First-principles data

We ran r²SCAN on Br4 Gd1 I2 Na3(010) surface (P2_1/c, #14) and found that its E_vac − E_VBM is 6.86 eV.
We ran r²SCAN on Cl at an interstitial site (Cl_i) in Cd1 Mg1 O2 (R-3m, #166) and found that its change in the cell's net magnetic moment due to a single chlorine interstitial is 1 Bohr magnetons.